Simulation summary

orthorhombic RhIrW2 in Cmmm, No. 65 by SCAN => calculated band gap 0.00 eV
tetragonal CuHfSi2 in P4/nmm, No. 129 by hybrid DFT (HSE06) => energy of formation -0.48 eV per atom
Ti3Co2Cu in P4/mmm, +3% biaxial strain in the (001) plane, other dimensions held by PET-OMat-S (machine-learned potential) (remark: without LO-TO splitting) => top optical phonon 263 cm⁻¹
cubic nickel trifluoride in Pm-3m, No. 221 by r2SCAN+rVV10 => density of states within about 0.2 eV of the Fermi level 0.138 states/eV per atom, spin polarisation near the Fermi level 87.86 %, largest spin moment on one atom 1.047 μB
tetragonal CdLaSi in I4_1md, No. 109 by DFT (r2SCAN) => lowest optical phonon at the zone centre (negative if imaginary) 62.46 cm⁻¹
tetragonal Co2GeS4 in I-42m, No. 121 by vdW-DF-cx => net moment 0.00 μB per atom
orthorhombic Al3Zn2Mg in Cmmm, No. 65 by PBEsol+D3(BJ) => energy of formation 0.02 eV per atom
Cd2Zn2S3Se in Pm by r2SCAN+D4 => hole mass (harmonic mean over directions) 0.409 m_e